Computed values

Lu2Si2O7 (110) (C2/m) with a TbHg (110) (Pm-3m) overlayer / r2SCAN+rVV10 / minimum atom–atom distance between film and substrate 2.25 Å / interface dipole 0.560 eV
LaSb5O12 (10-14) (R-3m) with a CuGaS2 (110) (I-42d) overlayer / r2SCAN+rVV10 / minimum atom–atom distance between film and substrate 1.77 Å